Calculated properties

Calculations on the recoil ejection of MoF from the surface of single layer of MoS$_2$, modified by S→F substitution at 1.4 per nm² (outward-normal kick to the whole MoF group incl. shared ligands, 5 Mo-S and 2 F-Mo bonds to the surface, Mo 1.58 Å below the highest atom, 1.40 nm² cell, 0 K) with HSE06 on r2SCAN geometries (remark: not checked against measurements) yield a frozen-atom removal energy (to take neutral MoF far away with every atom frozen) of 11.38 eV.

Calculations on the recoil ejection of F from the surface of rearranged form of fluorinated β-Ga2O3(010), with terminal F and bridging F (1.37 nm² cell at 0 K, topmost F with 1 F-Ga bond to the surface, kick at 25° from the outward normal and a random open azimuth) with RPBE on r2SCAN geometries (remark: not checked against measurements) yield a frozen-atom removal energy (to take neutral F far away with every atom frozen) of 4.95 eV.

Calculations on the recoil ejection of SiO from the surface of oxygen-modified β-Si$_3$N$_4$(10$\bar{1}$0) (formerly bare, 2 N substituted by 3 O, 3.0 per nm²) (SiO (bridging ligands included) kicked normal to and out of the surface, 2 Si-N, 1 Si-O and 1 O-Si bonds to the surface, Si lying 0.88 Å below the top atom, 1.32 nm² lateral cell, 0 K) with r2SCAN+rVV10 on r2SCAN geometries (remark: not checked against measurements) yield a frozen-atom removal energy (to take neutral SiO far away with every atom frozen) of 14.06 eV.

With PBEsol on r2SCAN geometries, we obtain for the recoil ejection of HfF from the surface of rearranged form of amorphous HfO2 with F, then modified (O replaced by 2 F: 1.7 per nm²) (Hf at z$_{top}$ − 1.76 Å (z$_{top}$ = highest atom), HfF kicked as one unit along the outward normal, bonded to the surface via 1 Hf-O and 6 Hf-F, A = 1.19 nm², T = 0 K) (remark: not checked against measurements; a learned potential made the glass) a frozen-atom removal energy (to take neutral HfF far away with every atom frozen) of 20.97 eV.

With r2SCAN+rVV10 on r2SCAN geometries, we obtain for the recoil ejection of TiF from the surface of initially clean TiN(100) with 1.4 F atoms added per nm² (0.71 nm² cell, 0 K, initial velocity along the outward normal given to the whole TiF unit, which is anchored by 5 Ti-N bonds and whose Ti sits 1.83 Å below the top atom) (remark: not checked against measurements) a frozen-atom removal energy (to take neutral TiF far away with every atom frozen) of 8.59 eV.

With r2SCAN+rVV10 on r2SCAN geometries, we obtain for the recoil ejection of H from the surface of Si(110), with one H on each top Si atom, then modified (added HCl: 3.2 per nm²) (kick along the outward normal to the H atom, which has 1 H-Si bond to the surface and lies 0.97 Å below the highest atom, 1.25 nm² cell at 0 K) (remark: the same calculation in r2SCAN missed its lab check on differences between elements' cohesive energies) a frozen-atom removal energy (to take neutral H far away with every atom frozen) of 3.74 eV.

Calculations on the recoil ejection of GeCl from the surface of Si0.5Ge0.5(100)-(2×1), with one H on each dimer atom, then modified (H replaced by Cl: 6.5 per nm²) (kick along the outward normal to the group GeCl as a whole, which has 3 Ge-Si bonds to the surface and whose Ge lies 2.09 Å below the highest atom, 1.22 nm² cell at 0 K) with r2SCAN+rVV10 on r2SCAN geometries (remark: not checked against measurements) yield a frozen-atom removal energy (to take neutral GeCl far away with every atom frozen) of 5.71 eV.

Calculations on the recoil ejection of TiCl from the surface of chlorinated rutile TiO2(110), with 2.6 terminal Cl and 2.6 bridging Cl per nm² (kick along the outward normal to the group TiCl as a whole, which has 5 Ti-O bonds to the surface and whose Ti lies 2.21 Å below the highest atom, 1.15 nm² cell at 0 K) with r2SCAN+rVV10 on r2SCAN geometries (remark: not checked against measurements) yield a frozen-atom removal energy (to take neutral TiCl far away with every atom frozen) of 16.85 eV.

With RPBE on r2SCAN geometries, we obtain for the recoil ejection of F from the surface of reconstructed OH-terminated amorphous InGaZnO$_4$ surface after OH-to-F exchange at 1.7 nm⁻² (primary knock-on atom F, 0.55 Å deeper than the outermost atom, 1 F–In bond to the slab, directed along the normal toward vacuum, 1.16 nm² cell, 0 K) (remark: not checked against measurements; a learned potential made the glass) a frozen-atom removal energy (to take neutral F far away with every atom frozen) of 4.83 eV.

Calculations on the recoil ejection of O from the surface of initially bare Ru(0001), then modified (added O: 1.3 per nm²) (kick along the outward normal to the O atom, which has 3 O-Ru bonds to the surface and is outermost, 0.76 nm² cell at 0 K) with r2SCAN+rVV10 on r2SCAN geometries (remark: the same calculation in r2SCAN missed its lab check on differences between elements' cohesive energies) yield a frozen-atom removal energy (to take neutral O far away with every atom frozen) of 6.30 eV.

With PBEsol on r2SCAN geometries, we obtain for the recoil ejection of Cl from the surface of reconstructed OH-terminated amorphous SiO$_2$ surface after OH-to-Cl exchange at 0.7 nm⁻² (primary knock-on atom Cl, 0.81 Å deeper than the outermost atom, 1 Cl–Si bond to the slab, directed along the normal toward vacuum, 1.45 nm² cell, 0 K) (remark: not checked against measurements; a learned potential made the glass) a frozen-atom removal energy (to take neutral Cl far away with every atom frozen) of 5.27 eV.

With r2SCAN+rVV10 on r2SCAN geometries, we obtain for the recoil ejection of Cl from the surface of initially clean Cu(110) with 16.7 Cl atoms added per nm² (momentum imparted along the outward normal to Cl lying 2.61 Å below the uppermost atom and held to the surface by 2 Cl-Cu bonds, 0.72 nm² surface cell at 0 K) (remark: the same calculation in r2SCAN missed its lab check on differences between elements' cohesive energies) a frozen-atom removal energy (to take neutral Cl far away with every atom frozen) of 4.66 eV.